With PBE0@PBE, we obtain for Cd2BeSe3 [I-4m2] a calculated bandgap energy of 2.7 eV.

Calculations on rock salt titanium carbide (-1.6% biaxial strain in the (001) plane) with optB88-vdW yield a density of electronic states g(E) within roughly 0.2 eV on either side of the Fermi level of 0.143 states/eV per atom, a Drude ħω_p (rms average over x, y and z) of 3.614 eV, an ab-plane unscreened plasma frequency of 3.628 eV, a free-carrier plasma energy in the c direction of 3.586 eV, a direction-averaged ρλ of 23.40 10⁻¹⁶ Ω m² and a basal-plane ρλ of 23.47 10⁻¹⁶ Ω m².